La₁₇Sn₆WO₃₆ [P1], (010) surface plane
functional: r2SCAN
remark: perhaps lowered by a distortion
E_surf: 0.72 J m-2

CaGa₂ [P6₃/mmc], (101̄2) surface plane
functional: r2SCAN
electron work function: 3.28 eV

Ag₈Al₈SeS₁₅ [C2]
functional: r2SCAN
average volume per atom: 21.4 Å³ per atom

Th2C2Te [C2/c]
functional: HSE06
E_form: -0.89 eV atom⁻¹

Gd₃YO₆ [R3̄]
functional: r2SCAN+rVV10
bulk modulus K: 146 GPa

HfCl [R3̄m]
functional: r2SCAN+rVV10
G-modulus: 20 GPa
E: 53 GPa

Ca32Ti7WN32 [P1]
functional: r2SCANh
remark: the magnetic order is undecided
largest atomic magnetic moment: 0.05 μ_B
saturation magnetisation μ_0M_s: 0.02 T

Ta₂Si [I4/mcm]
functional: r2SCAN
equilibrium crystal shape (ECS) elongation: 1
flatness of the crystal's equilibrium form: 1.1
weighted surface energy of the Wulff shape: 2.75 J m-2
nanoparticle formation energy (size 5 nm): -0.270 eV atom⁻¹
equilibrium morphology sphericity: 0.97
area fraction of {001} facets in the Wulff shape: 2 %